Q: What does r²SCAN+D3(BJ) give for monoclinic Cs2H4AsPO8 (Pm, #6) (remark: doubtful)?
A: The reciprocal of the direction-averaged inverse hole effective mass is 6.580 m0.

Q: What does r²SCAN+D3(BJ) give for a Fe atom occupying a Ga lattice site (site 4 of 4) in triclinic Ga4Te3S (P1, #1) (substitution level 1/16)?
A: The total magnetization of the cell is 5 μB and the largest single-site spin moment (m_max) is 3.461 μB.

Q: What does PBE+D3(BJ) give for the (010) surface of PbSn2O3 (P21/m) (7.9 Å film)?
A: The electron affinity χ is 3.4 eV.

Task: estimate the r²SCAN+rVV10 result for an In atom occupying a Be lattice site in orthorhombic BeCd3S2Se2 (Cmm2, #35) (substitution level 1/4).
Answer: calculated largest energy gap near the Fermi level 1.427 eV and calculated energy separation between the highest filled and lowest empty states 0.000 eV

Task: estimate the DFT-r2SCAN result for a (010)-oriented surface of monoclinic Al5Cu2Ag2Ni (Cm, #8) (t_film = 6.1 Å) (remark: doubtful: it includes the strain energy of another functional's geometry).
Answer: surface energy γ 1.4 J/m2

Task: estimate the DFT (LDA) result for a (100)-oriented surface of orthorhombic silver selenide (Cmcm, #63) (t_film = 9.0 Å).
Answer: VBM depth below vacuum 5.6 eV

Q: What does optB88-vdW give for a (11-20)-oriented surface of trigonal AlGaB2N4 (P3m1, #156) (t_film = 7.2 Å) (remark: doubtful: it includes the strain energy of another functional's geometry)?
A: The surface energy γ is 1.0 J/m2.

Task: estimate the DFT-PBE result for a (100)-oriented surface of orthorhombic Ni3Ru (Pmmn, #59) (t_film = 8.2 Å).
Answer: density of states within about 0.2 eV of the Fermi energy 1.706 states/eV per atom

Task: estimate the DFT-PBEsol result for osbornite (titanium nitride) (remark: doubtful: it includes the strain energy of another functional's geometry).
Answer: ΔE_f -2.0 eV/atom
In the lab, TiN (Fm-3m) shows a formation enthalpy of -338 kJ/mol (rock-salt (B1), 293 K).

Task: estimate the SevenNet-l3i5+D3(BJ) (machine-learned potential) result for tetragonal AlBP2 (P-4m2, #115).
Answer: maximum phonon frequency at Γ (simulation cell) 766.6 cm⁻¹

Q: What does PET-OMat-S (machine-learned potential) give for As substituting for S in rhombohedral Cr2S3 (R-3) (1 in 18)?
A: The energy of substitution is 1.5 eV.

Q: What does PBE+D3(BJ) give for hexagonal MoZrS4 (P-6m2, #187)?
A: The density of states within about 0.4 eV of the Fermi energy is 0.187 states/eV per atom, the arithmetic mean of the Voigt and Reuss shear moduli is 23.74 GPa, the E_Hill is 61.83 GPa, the stiffness matrix element C11 is 159.8 GPa, the stiffness matrix element C12 is 70.53 GPa and the stiffness matrix element C13 is 9.63 GPa.

Task: estimate the DFT-r2SCAN result for a C atom occupying a N lattice site in hexagonal yttrium nitride (P63/mmc, #194) (substitution level 1/24).
Answer: energy of substitution 4.1 eV

Task: estimate the DFT-PBE result for a (001)-oriented surface of tetragonal NbTa2C3 (I4/mmm, #139) (t_film = 13.5 Å).
Answer: density of states within about 0.2 eV of the Fermi energy 0.307 states/eV per atom

Task: estimate the DFT-PBEsol result for a (100)-oriented surface of orthorhombic TiZrSi2 (Pmn21, #31) (t_film = 7.5 Å).
Answer: density of states within about 0.2 eV of the Fermi energy 0.608 states/eV per atom

Q: What does DFT-PBE give for neutral antisite S on the Se sublattice in a sheet of HfSSe (with +2.4% equibiaxial in-plane strain applied to a 36-atom cell) (remark: doubtful)?
A: The electron affinity χ is 4.9 eV.

Q: What does DFT-PBE give for a Hf atom occupying a Sc lattice site in tetragonal Ag2Sc (I4/mmm, #139) (with 20% hafnium)?
A: The length of lattice vector a is 3.565 angstrom, the c lattice constant is 8.957 angstrom, the mean dopant-site bond length (CN = 10) is 2.929 angstrom and the per-atom volume change ΔV/V_0 is -0.257 %.

Task: estimate the DFT-PBEsol result for a (10-10)-oriented surface of trigonal Bi2In2Eu (P-3m1, #164) (t_film = 9.2 Å).
Answer: surface energy γ 0.5 J/m2

Task: estimate the vdW-DF-cx result for Ti substituting for Ga in Cu2ScGaO4 (P-3m1) (1 in 4).
Answer: energy of substitution -2.4 eV

Task: estimate the AM05 result for a neutral Ti vacancy defect (site 1 of 2) in trigonal Ti3LiS6 (P-3m1, #164) (calculated in a cell of 30 atoms).
Answer: density of states within about 0.4 eV of the Fermi energy 0.556 states/eV per atom

Q: What does DFT-PBE give for a film with its surfaces parallel to the (11-20) planes of AlInP2 (thickness ≈ 8 Å, indexed as {110} in the underlying cubic cell, N substituted for the outermost P)?
A: The VBM depth below vacuum is 5.1 eV.

Task: estimate the DFT-r2SCAN result for tetragonal Sn2Zr2Sr3BaO12 (I4mm, #107) (remark: doubtful: the cell and its end members may not have kept one structure).
Answer: energy relative to the composition-weighted average of Ba2ZrSnO6 and Sr2ZrSnO6 in their P4/mmm forms 0.751 meV atom⁻¹

Q: What does DFT-r2SCAN give for a (110)-oriented surface of B2 cobalt aluminide (t_film = 12.0 Å)?
A: The work function is 4.9 eV.

Q: What does HSE06@PBE give for a (010)-oriented surface of orthorhombic zinc monoantimonide (Pbca, #61) (t_film = 3.9 Å) (remark: doubtful)?
A: The calculated band gap is 1.4 eV.
In experiments on bulk ZnSb (Pbca), the band gap is 0.56 eV.

Q: What does DFT-PBEsol give for a neutral Ge vacancy defect (4-fold site) in cubic spinel germanium nitride (N-rich limit, 28-atom supercell)?
A: The formation energy E_f is 8.0 eV.

Task: estimate the r²SCAN+rVV10 result for CrTaTe4 (Pmn21).
Answer: density of states within about 0.4 eV of the Fermi energy 0.290 states/eV per atom, spin polarisation in the vicinity of the Fermi level -15.14 % and largest single-site spin moment (m_max) 3.113 μB

Task: estimate the RPBE result for a (110)-oriented surface of B2 ruthenium monosilicide (t_film = 12.4 Å).
Answer: work function 4.8 eV

Task: estimate the MACE-MPA-0 (machine-learned potential) result for a (001)-oriented surface of cubic cobalt monogermanide (t_film = 4.6 Å).
Answer: surface energy γ 1.2 J/m2

Q: What does HSE06@PBE give for a film with its surfaces parallel to the (010) planes of cadmium stannate (thickness ~10 Å, Mg replacing the outermost Cd atoms)?
A: The calculated E_g^dir is 2.714 eV.

Task: estimate the DFT-r2SCAN result for rhombohedral NbTaLi2O6 (R3, #146).
Answer: volume per atom 11 A^3/atom

Task: estimate the DFT-PBEsol result for a film with its surfaces parallel to the (001) planes of CuSr2O4 (film thickness ~12 Å, plane indexed on the ordered lattice, Ba replacing the outermost Sr atoms) (remark: doubtful).
Answer: density of states within about 0.2 eV of the Fermi energy 0.631 states/eV per atom

Task: estimate the DFT-r2SCAN result for a Ge atom occupying a Si lattice site (next to 3 Co, 1 Ni and 1 Si) in monoclinic NiCoHfSi2 (C2/m, #12) (substitution level 1/12).
Answer: energy of substitution 0.9 eV